the first transition state in the aqueous cleavage of the Zr-N bond of ZrF3-NH2 (a cluster model of the oxidised surface of a nitride of Zr) by HF with H3O⁺, 3 further explicit waters, etchant at 1 mol/L, its parts already together, a path on which the metal first binds the new group; at this point: Zr-F forms and H transfer; B3LYP-D4/C-PCM; Zr–N(leaving group) distance: 2.333 Å; imaginary frequency (absolute value): 99 cm⁻¹; length of the forming Zr–F bond: 2.741 Å; angle between the forming bond and the leaving-group bond: 71 deg
amorphous InGaZnO₄ with a low mass density of 5.24 g cm⁻³, Ga atom (neighbours O at 1.81, 1.83, 1.85 and 1.88 Å; nearest metal Ga at 3.15 Å; 4.76 Å from the defect) at an O vacancy holding one H (charge 0; as H on metal; the missing O was bonded to 2 Ga and 1 Zn; nearest metals Zn at 1.6 Å, Ga at 1.9 Å, Ga at 2.7 Å, Zn at 2.8 Å and Zn at 3.6 Å); LAK on r2SCAN geometries (remark: not checked against measurements; a learned potential made the glass; the isotropic part lacks core polarization; this form is never the stable one in HSE06); ⁶⁹Ga isotropic HFC constant: 54.1 MHz; smallest-magnitude ⁶⁹Ga A-tensor principal value: 50.9 MHz; intermediate-magnitude principal value of the ⁶⁹Ga hyperfine tensor: 51.5 MHz; principal value of A(⁶⁹Ga) with the largest magnitude: 59.9 MHz
Mg3CdTe4 (space group P-43m), Zr on Mg's site, an ordered alloy; r2SCAN+rVV10 with HSE06 band edges; highest stable charge state: 2 e; lowest stable charge state: 0.00 e
ferroelectric LN (space group R3c, No. 161), Pb-on-Li substitution; r2SCAN with HSE06 band edges; zero-phonon line (ZPL) for electron capture at q = +2: 2.64 eV; structural relaxation energy after a defect of charge +2 captures an electron: 0.90 eV; ⟨ħω⟩ (e⁻ capture, initial q = +2): 65 meV; lower bound on the Huang–Rhys factor S for electron capture in charge state +2: 13.9; classical energy barrier to non-radiative electron capture by the defect in charge state +2: 0.84 eV; FWHM at 300 K of the luminescence from electron capture by a centre of charge +2: 0.62 eV
copper dialuminide (space group I4/mcm, No. 140), freestanding 0.75 nm thick membrane with (101) surface orientation, made, conduction along [11̄1̄] at 300 K, partitioned by atomic-sphere projection weights, slab of 12 atomic layers cleaved to leave Al 0.34 Å above the underlying Cu plane on each face, ordered array of 4.3 O adatoms per nm² on the upper face; r2SCAN; ballistic conductance fraction on the O adatoms: 4.1 %; proportion of the total ballistic conductance G_bal in atomic plane 1 from the top (a plane of aluminum): 6.2 %; proportion of the total ballistic conductance G_bal in atomic plane 2 from the top (a plane of copper): 13.2 %; proportion of the total ballistic conductance G_bal in atomic plane 3 from the top (a plane of aluminum): 4.6 %; proportion of the total ballistic conductance G_bal in atomic plane 4 from the top (a plane of aluminum): 3.3 %; proportion of the total ballistic conductance G_bal in atomic plane 5 from the top (a plane of copper): 14.1 %
the aqueous cleavage of the Ge-O bond of Ge(OH)3-OGe(OH)3 (a cluster model of GeO2) by H3PO4, 6 further explicit waters, etchant at 1 mol/L, associative path; ωB97M-V/SMD//B3LYP-D4 (remark: this method missed its lab check; no saddle was found, so a constrained structure stands in for it); ΔE(TS3, Ge–O cleavage) relative to isolated reactants: -47.4 kJ mol⁻¹
regular Si-Si bond with 2 added Cl atoms near the nitrided SiO₂/Si(001) interface, depth in Si = 1.2 Å, relative to interface 1; r2SCAN (remark: one site in one model; a metastable level in HSE06; the passivant doesn't stay bonded at the defect; the same calculation in HSE06 missed its lab check); Et − Ev (-1/-2), Si: 0.42 eV
amorphous In-Ga-O with In:Ga = 2:1, O atom (bonded to 3 In and 1 Ga; 3.13 Å from the defect) at an O vacancy holding one H (charge +1; as H on metal; the missing O was bonded to 1 In and 2 Ga; nearest metals Ga at 1.9 Å, Ga at 2.5 Å, In at 2.6 Å, In at 2.9 Å and Ga at 3.6 Å); r2SCAN (remark: not checked against measurements; a learned potential made the glass; without the cell's charged background, about 0.2 eV higher per unit of positive charge; with the core hole its sign may differ); initial-state chemical shift of the O 1s binding energy from its mean in the defect-free film: 0.46 eV; initial-state O 1s core-level shift (CLS) from the same atom's binding energy in the pristine structure: 0.07 eV
otherwise H-covered Si(110), band of the symmetric Si-H stretch of SiH3 bonded to Ge (one mode per cell) at the reacting site after the step Si2H6(g) → SiH3* + SiH3* (at two bonded surface atoms (bare Si and bare Ge)), 1.3 nm² cell; r2SCAN+rVV10 (remark: the product may have lower forms); d_avg of the bonds involved in the stretching mode: 1.486 Å; axial component of the bond's Cartesian interatomic force constant: 16.6 eV/Å²
In-Ga-Zn oxide (amorphous, 1:1:2 metal atomic ratio), O atom (neighbours Ga at 1.77 Å (which has 4 O), Zn at 1.92 Å (3 O), Zn at 2.01 Å (3 O); 2.58 Å from the defect) at interstitial H (charge -1; as H on metal; nearest metals Zn at 1.7 Å, Zn at 1.8 Å, Zn at 2.8 Å, Zn at 3.0 Å and In at 3.0 Å); HSE06 on r2SCAN geometries (remark: such values missed their lab check; a learned potential made the glass; usually not the lowest form at this charge); ¹⁷O quadrupole coupling C_Q (eQV_zz/h): -4.98 MHz; quadrupolar asymmetry: 0.72
a-HfO₂/a-Al₂O₃ stack, O atom (bonded to 3 Al at 1.73 to 1.94 Å; 3.7 Å from the defect's centre; 3.7 Å into the amorphous Al2O3 from the interface) at interstitial H (charge -1; 4.7 Å into the amorphous Al2O3 from the interface) in a stack; HSE06 ΔSCF (remark: atoms' shifts narrowly missed their lab check; one small model of the interface; not converged with the cell's size); O 1s binding energy shift relative to the average inside the defect-free amorphous Al₂O₃: -0.32 eV
hydroxylated m-HfO₂(1̄11) termination (per nm²: 2.3 terminal OH, 2.3 μ-OH, 2.3 H₂O), surface Hf atom (bonded to 6 O, and to N of the adsorbate; 1.9 Å below the adsorbate-free surface's top heavy atom) beside reacted Hf(NMe2)4 (split into C6H19HfN3 (with H from the slab, on Hf and O) and C2H7N (with H from the slab, with no bond to the surface)), surface coverage 0.76 nm⁻²; r2SCAN ΔSCF on r2SCAN+rVV10 geometries (remark: its lab check passed, but had no case like this; other products may be lower; less sure for a transition metal in a compound); Hf 4f7/2 relative binding energy (substrate line set to zero): -0.07 eV; Hf 4f7/2 CLS in the initial-state approximation, relative to the substrate peak: -0.04 eV; final-state contribution to the Hf 4f7/2 core-level shift relative to the substrate peak: -0.03 eV